Calculated properties

Within MACE-MPA-0 (machine-learned potential), rhombohedral As1 Ga1 Ge1 in R-3m (on the lattice of GaGeSb) (remark: without LO-TO splitting) is found to have an ω_max(Γ) of 216 cm^-1.
SnHfF6 in Fm-3m was studied in PET-MAD-S 1.6 (machine-learned potential), where its bulk elastic modulus equals 65 GPa.